monoclinic HfO2 (space group P21/c), Rh on Hf's site, net spin 0 μB at charge -3 and 1 μB at charge -4, in a metastable form at charge -3
functional: HISS
remark: a lower electronic state was found; one charge is never the lowest (negative U); such barriers missed their lab check, and real ones can be far lower
ΔEb for electron capture, q = -3 (classical, from potential energy curves along the configuration coordinate): 0.04 eV
Marcus-theory energy barrier to electron capture, initial charge -3: 0.03 eV

monoclinic gallium oxide, As replacing O, on O bonded to 4 Ga at 2.01 Å on average, magnetization 0 μB per cell at charge +3 and 1 μB per cell at charge +2, not the lowest-energy form at charge +2
functional: DD-r²SCAN
remark: it has rearranged away from the named sites; one charge is never the lowest (negative U); the carrier changes its orbital on the way; from an extrapolated curve; such barriers missed their lab check, and real ones can be far lower
ΔEb for electron capture, q = +3 (classical, from potential energy curves along the configuration coordinate): 0.05 eV
Marcus-theory energy barrier to electron capture, initial charge +3: 0.05 eV

alpha-quartz silica, H at an interstitial site adjacent to H at an interstitial site, N↑ − N↓ equivalent to 1 μB at q = -1 and 0 μB at q = -2
functional: r2SCAN
remark: one charge is never the lowest (negative U); the pair isn't bound at some charges; one vibration describes it poorly; such barriers missed their lab check, and real ones can be far lower
ΔEb for electron capture, q = -1 (classical, from potential energy curves along the configuration coordinate): 0.08 eV
Marcus-theory energy barrier to electron capture, initial charge -1: 0.04 eV
Marcus hole-capture barrier, q = -2: 0.74 eV

beta-Si3N4 (space group P63/m), S on N's site, on the N site with 3 Si neighbours at a mean 1.73 Å, net spin 1 μB at charge 0 and 0 μB at charge -1
functional: r2SCAN
remark: one charge is never the lowest (negative U); from an extrapolated curve; such barriers missed their lab check, and real ones can be far lower
classical hole-capture energy barrier from the crossing of the configuration-coordinate curves, initial charge -1: 1.05 eV

w-aluminum nitride, missing Al atom, N↑ − N↓ equivalent to 3 μB at q = 0 and 2 μB at q = -1
functional: r2SCAN
remark: from an extrapolated curve; such barriers missed their lab check, and real ones can be far lower
classical hole-capture energy barrier from the crossing of the configuration-coordinate curves, initial charge -1: 0.53 eV

InGaZnO4 (IGZO) (space group P2/m), N replacing O, with an ordered cation distribution, O site with local environment 3 In + 1 Zn, mean neighbour distance 2.12 Å, net spin moment 1 μB when the charge is +4 and 2 μB when it is +3, in a metastable geometry when it is +3
functional: DD-r²SCAN
remark: it has rearranged away from the named sites; one charge is never the lowest (negative U); an unsure charge correction; from an extrapolated curve; such barriers missed their lab check, and real ones can be far lower
ΔEb for electron capture, q = +4 (classical, from potential energy curves along the configuration coordinate): 0.00 eV
Marcus-theory energy barrier to electron capture, initial charge +4: 0.00 eV
Marcus hole-capture barrier, q = +3: 0.91 eV

4H-silicon carbide, Mo at an interstitial site, N↑ − N↓ equivalent to 3 μB at q = +3 and 2 μB at q = +2
functional: r2SCAN
remark: the spin is unsure; such barriers missed their lab check, and real ones can be far lower
classical hole-capture energy barrier from the crossing of the configuration-coordinate curves, initial charge +2: 0.05 eV
Marcus hole-capture barrier, q = +2: 0.05 eV

wurtzite gallium nitride (space group P63mc), Ru at an interstitial site, N↑ − N↓ equivalent to 0 μB at q = +2 and 1 μB at q = +1
functional: HSE06
remark: one charge is never the lowest (negative U); such barriers missed their lab check, and real ones can be far lower
classical hole-capture energy barrier from the crossing of the configuration-coordinate curves, initial charge +1: 0.83 eV

alpha-Al2O3 (space group R-3c), Ga on Al's site, net spin 1 μB at charge +1 and 0 μB at charge 0
functional: HSE06
remark: from an extrapolated curve; such barriers missed their lab check, and real ones can be far lower
classical hole-capture energy barrier from the crossing of the configuration-coordinate curves, initial charge 0: 0.24 eV
Marcus hole-capture barrier, q = 0: 0.26 eV

zinc-blende SiGe (space group F-43m), interstitial Ge, ordered-alloy cell, spin magnetization 1 μB with defect charge +1 and 0 μB with defect charge 0, defect charge +1 taken in a metastable atomic arrangement
functional: r2SCAN
remark: one charge is never the lowest (negative U); the same atoms are lower as another defect; one vibration describes it poorly; one charge would lose its carrier to a band; such barriers missed their lab check, and real ones can be far lower
classical hole-capture energy barrier from the crossing of the configuration-coordinate curves, initial charge 0: 0.11 eV

diamond cubic silicon (space group Fd-3m), Bi–vacancy pair, N↑ − N↓ equivalent to 1 μB at q = 0 and 2 μB at q = -1
functional: r2SCAN
remark: the spin is unsure; may be a broken-symmetry spin state; such barriers missed their lab check, and real ones can be far lower
ΔEb for electron capture, q = 0 (classical, from potential energy curves along the configuration coordinate): 0.10 eV
Marcus-theory energy barrier to electron capture, initial charge 0: 0.06 eV
Marcus hole-capture barrier, q = -1: 0.74 eV

cubic gallium arsenide, P replacing Ga, net magnetization 1 μB (q = +1), 0 μB (q = 0), metastable geometry for q = 0
functional: DD-r²SCAN
remark: the same atoms are lower as another defect; such barriers missed their lab check, and real ones can be far lower
ΔEb for electron capture, q = +1 (classical, from potential energy curves along the configuration coordinate): 0.13 eV
Marcus-theory energy barrier to electron capture, initial charge +1: 0.11 eV
classical hole-capture energy barrier from the crossing of the configuration-coordinate curves, initial charge 0: 1.59 eV
Marcus hole-capture barrier, q = 0: 1.30 eV

monoclinic zirconia, Hg replacing Zr, net magnetization 0 μB (q = 0), 1 μB (q = -1), metastable geometry for q = -1
functional: HISS
remark: one charge is never the lowest (negative U); such barriers missed their lab check, and real ones can be far lower
ΔEb for electron capture, q = 0 (classical, from potential energy curves along the configuration coordinate): 0.00 eV
Marcus-theory energy barrier to electron capture, initial charge 0: 0.00 eV